DFT results

r2SCAN predicts that the (100) surface of Ti3MoSi2C6 in C2 (9.7 Å film) has a density of states within about 0.2 eV of the Fermi energy of 0.228 states/eV per atom. PBE+D3(BJ) predicts that Sb6STe8 in C2/m has an avg. interlayer spacing of 9.888 angstrom. PBE predicts that a PtAs2(10-11) slab in #164 (7.8 Å slab) has a mean distance to the closest neighbouring atom of 2.520 angstrom, a slab thickness between the outermost nuclei of 5.889 angstrom and a separation of the closest pair of atoms of 2.502 angstrom. MS2 predicts that W substituting for Ta (site 2 of 2) in LaYTa2O8 in P2 (1 in 4) has a total magnetic moment per cell of 1 Bohr magnetons and a largest local spin magnetic moment μ_spin of 0.729 Bohr magnetons. revPBE gives KTlCr2F6 in #225 a largest local spin magnetic moment μ_spin of 3.527 Bohr magnetons. PBE gives a substitutional As dopant (site 2 of 2) in 4H-Ge (1 in every 32 substituted) (remark: doubtful) a substitutional energy of 0.24 eV. PET-MAD-S 1.6 (machine-learned potential) gives Au6AsPS6 in #146 a ΔH_f of -0.10 eV/atom. PBE gives the (001) surface of RuO2 in P42/mnm (7.8 Å film) a mean distance to the closest neighbouring atom of 1.897 angstrom, a slab thickness between the outermost nuclei of 6.069 angstrom and a separation of the closest pair of atoms of 1.843 angstrom.